Simulation summary

| Compound | Symmetry | System | Method | Remark | Formation energy [eV per atom] | experiment |
|---|---|---|---|---|---|---|
| monoclinic Ga₂BAs₂Sb | Cm | - | PBE+D3 | - | -0.02 | - |
| zinc chloride (ZnCl₂) | - | 2D slab | MACE-MPA-0+D3(BJ) (machine-learned potential) | - | -1.22 | - |
| triclinic vanadium(V) oxide (V₂O₅) | P-1 | - | PBEsol | - | -2.22 | V2O5 (Pmmn): formation enthalpy -370.6 kcal/mol (298.15 K) |
| orthorhombic HfVH₃ | Cmcm | - | MACE-MPA-0 (machine-learned potential) | - | -0.32 | - |
| WSSe | R3m | - | LDA | - | -0.81 | - |
| W2IrNi | Pmmm | - | revTPSS | doubtful: it includes the strain energy of another functional's geometry | -0.09 | - |
| hexagonal hafnium disilicide (HfSi₂) | P6/mmm | - | SCAN | doubtful: it includes the strain energy of another functional's geometry | -0.07 | - |
| rhombohedral ordered Sn₀.₅Ge₀.₅Pb₄ | R3m | - | PBE | - | 0.25 | - |
| tetragonal KAg₂AsO₄ | I-42m | - | LDA | - | -1.11 | - |
| trigonal WTiS₃Se | P3m1 | - | r²SCAN | doubtful: it includes the strain energy of another functional's geometry | -0.96 | - |
| trigonal Sn₂Sb₂O₅ | P-3m1 | - | LDA | - | -0.92 | - |
| TaNbO4 | Pmmm | - | r²SCAN | - | -2.82 | - |
| trigonal Al₃AsSb₂ | P3m1 | - | PET-OMAD-S (machine-learned potential) | - | -0.19 | - |
| B2 TaRu | - | - | AM05 | - | -0.24 | - |
| rhombohedral InGa₄P₃As₂ | R3m | - | r²SCAN | doubtful: it includes the strain energy of another functional's geometry | -0.45 | - |
| Mg3CdZn2O6 | P3m1 | - | PBE+D3(BJ) | doubtful: it includes the strain energy of another functional's geometry | -2.02 | - |